At the r²SCAN+U level, Cu3Mn(PO4)4 (Pm) shows a d_NN(P–O) of 1.50 Å, a d_NN(Cu–O) of 1.86 Å and a d_NN(Mn–O) of 1.87 Å. According to r²SCAN+rVV10, As1 Ba4 Br2 Se1 (#10) has a d_NN(Ba–As) of 3.19 Å, a d_NN(Ba–Se) of 3.25 Å and a d_NN(Ba–Br) of 3.39 Å. At the r²SCAN+rVV10 level, C10H14INO3 (#2) shows a d_NN(C–H) of 1.09 Å, a d_NN(C–O) of 1.21 Å, a d_NN(C–N) of 1.39 Å and a d_NN(C–I) of 2.21 Å. According to r²SCAN, As2 Ca1 Co1 (#129) has a d_NN(Co–As) of 2.32 Å, a shortest As–As bond length of 2.76 Å and a d_NN(Ca–As) of 3.05 Å. At the r²SCAN level, Cu2 Ga3 Ti2 (#63) shows a shortest Cu–Cu bond length of 2.44 Å, a d_NN(Cu–Ga) of 2.50 Å and a d_NN(Ti–Ga) of 2.70 Å. At the r²SCAN level, Ca8IrPd2 (C2/m) shows a d_NN(Ca–Pd) of 2.91 Å and a d_NN(Ca–Ir) of 2.97 Å. According to r²SCAN, CaYRu2Si2 (P4mm) has a d_NN(Ru–Si) of 2.41 Å, a d_NN(Y–Ru) of 2.93 Å and a d_NN(Ca–Ru) of 3.01 Å. At the r²SCAN level, K2 O10 U1 W2 (#62) shows a d_NN(W–O) of 1.74 Å, a d_NN(U–O) of 1.81 Å and a d_NN(K–O) of 2.67 Å. According to r²SCAN, Cu3 Ga4 Zr2 (#64) has a d_NN(Cu–Ga) of 2.42 Å and a d_NN(Zr–Cu) of 2.90 Å. At the r²SCAN level, Cu1 La2 Sc1 (#99) shows a d_NN(Sc–Cu) of 2.77 Å, a d_NN(La–Cu) of 3.20 Å and a shortest La–La bond length of 3.49 Å. At the r²SCAN level, palladium trifluoride (#150) shows a d_NN(Pd–F) of 1.95 Å. At the r²SCAN level, Cr1 Mn3 Na3 Se8 (#166) shows a d_NN(Cr–Se) of 2.55 Å, a d_NN(Mn–Se) of 2.56 Å and a d_NN(Na–Se) of 2.95 Å. At the r²SCAN+rVV10 level, Ag1 Ba1 Pr1 S1 Se2 (#63) shows a d_NN(Ag–S) of 2.59 Å, a d_NN(Ag–Se) of 2.63 Å, a d_NN(Pr–S) of 2.88 Å and a d_NN(Ba–S) of 3.15 Å. According to r²SCAN, Bi2 Sc5 Sn2 (#64) has a d_NN(Sc–Sn) of 2.91 Å and a d_NN(Sc–Bi) of 3.00 Å. At the r²SCAN level, Ge2 N1 Sc2 Ti2 (#139) shows a d_NN(Ti–N) of 2.01 Å, a d_NN(Sc–N) of 2.32 Å and a d_NN(Ti–Ge) of 2.80 Å. According to r²SCAN+rVV10, C14H14ClN3O (P-1) has a d_NN(H–O) of 0.99 Å, a d_NN(H–N) of 1.02 Å, a d_NN(C–H) of 1.08 Å, a d_NN(C–N) of 1.33 Å, a d_NN(C–O) of 1.37 Å and a shortest C–C bond length of 1.38 Å. At the r²SCAN level, Ir1 Mg3 Pd2 (#65) shows a d_NN(Mg–Ir) of 2.67 Å and a d_NN(Mg–Pd) of 2.68 Å. According to r²SCAN+rVV10, K1 S4 Tl2 V1 (#31) has a d_NN(V–S) of 2.13 Å, a d_NN(Tl–S) of 2.78 Å and a d_NN(K–S) of 3.03 Å. According to r²SCAN+U, Cu1 Ga2 O10 Se3 (#53) has a d_NN(Se–O) of 1.69 Å, a d_NN(Ga–O) of 1.84 Å and a d_NN(Cu–O) of 1.91 Å. According to r²SCAN, CaMg4Sn2 (P42/mnm) has a d_NN(Mg–Sn) of 2.91 Å and a d_NN(Ca–Sn) of 3.45 Å. At the r²SCAN level, La1 P6 Si2 (#36) shows a d_NN(Si–P) of 2.18 Å, a shortest P–P bond length of 2.19 Å and a d_NN(La–P) of 2.97 Å. At the r²SCAN level, CrCo3Ni (P-1) shows a shortest Co–Co bond length of 2.44 Å, a d_NN(Co–Ni) of 2.44 Å and a d_NN(Cr–Co) of 2.46 Å. At the r²SCAN level, Co1 Ge2 Tm2 (#12) shows a d_NN(Co–Ge) of 2.36 Å, a d_NN(Tm–Ge) of 2.88 Å and a d_NN(Tm–Co) of 2.90 Å. At the r²SCAN+U level, Sr2AmMoO6 (P21/c) shows a d_NN(Mo–O) of 1.94 Å, a d_NN(Am–O) of 2.25 Å and a d_NN(Sr–O) of 2.51 Å. According to r²SCAN+rVV10, Ba3 Te7 Th1 (#44) has a shortest Te–Te bond length of 2.76 Å, a d_NN(Th–Te) of 3.16 Å and a d_NN(Ba–Te) of 3.49 Å. At the r²SCAN+rVV10 level, WO(P2O7) (Pnma) shows a d_NN(P–O) of 1.46 Å and a d_NN(W–O) of 1.68 Å. According to r²SCAN+rVV10, Ce1 I6 Li2 (#162) has a d_NN(Li–I) of 2.99 Å and a d_NN(Ce–I) of 3.02 Å. According to r²SCAN+rVV10, CsCaNpCl6 (P-31c) has a d_NN(Ca–Cl) of 2.73 Å, a d_NN(Np–Cl) of 2.75 Å and a d_NN(Cs–Cl) of 3.43 Å. According to r²SCAN, Ag1 Te2 Zr6 (#189) has a d_NN(Zr–Ag) of 2.74 Å and a d_NN(Zr–Te) of 2.95 Å. According to r²SCAN+U, nickel(II) phosphate (#64) has a d_NN(P–O) of 1.54 Å and a d_NN(Ni–O) of 2.00 Å. At the r²SCAN+rVV10 level, Bi1 In1 Mg1 Sn1 (#99) shows a d_NN(Mg–Sn) of 3.13 Å, a d_NN(Mg–Bi) of 3.22 Å and a d_NN(In–Sn) of 3.35 Å. According to r²SCAN, La4 Rh3 Zn1 (#25) has a d_NN(Rh–Zn) of 2.66 Å and a d_NN(La–Rh) of 2.72 Å.